DFT results

| crystal | space group | method | result |
|---|---|---|---|
| HfTaNb | I4mm, no. 107 | r2SCAN | shear modulus 47.5 GPa; Young's modulus 128 GPa; Poisson ratio 0.35; density 12.9 g/cm³; hydrostatic bulk modulus 145 GPa; universal anisotropy index 0.20 |
| (H3O)BF4 | P-1, no. 2 | r2SCAN+rVV10 | mean Bader charge (H) 0.70 e; mean Bader charge (B) 2.52 e; mean Bader charge (O) -1.24 e; mean Bader charge (F) -0.85 e |
| CaAg8Ga4 | I4/mmm, no. 139 | r2SCAN | unscreened plasma energy of free electrons 5.37 eV; least unscreened plasma energy over polarisations 4.89 eV; lowest plasmon 8.49 eV; plasmonic quality −ε1/ε2 at 633 nm 0.80; sunlight absorbed by an opaque piece 26 %; daylight through a 10 nm film 23 % |
| CrV(PO4)2F2 | P-1, no. 2 | r2SCAN+U | nearest neighbours (P–O) 1.50 Å; nearest neighbours (V–O) 1.81 Å; nearest neighbours (V–F) 1.88 Å; nearest neighbours (Cr–O) 1.95 Å |